Simulation summary

With HSE12s, we obtain for Co4RhNiAl6 (No. 44) a calculated band gap of 0.00 eV.
With EAM (force field), we obtain for Au6CuAl2 (C2/m) (+3.6% biaxial strain in the (001) plane, other dimensions held) an energy relative to the unstrained cell of 32.66 meV/atom and a mean in-plane stress, positive in tension of 8.110 GPa.